Crystal  Space group  System  Functional  Cell volume per atom [Å³ per atom]
Ru2FeNiSi8  R3m  -  DFT-PBE  14
Nb3TiO8  Cmmm  under uniaxial strain of -1.5% in the [010] direction  MACE-MPA-0 (machine-learned potential)  12